Simulation summary

Task: estimate the r²SCAN with HSE06's shift result for amorphous In0.66Ga0.26Sn0.08Ox (remark: a learned potential made the glass).
Answer: refractive index at 633 nm 2.078